Simulation summary

compound & system & method & remark & energy change on moving the solute from a substitutional site in bulk Au to the segregation site [eV] \\
\hline
Tl solute at the Σ9(221)[1-10] STGB in fcc Au & one solute per 0.77 nm² of GB, occupying the Au site that is most compressed & r2SCAN & this method missed its lab check & -0.05 \\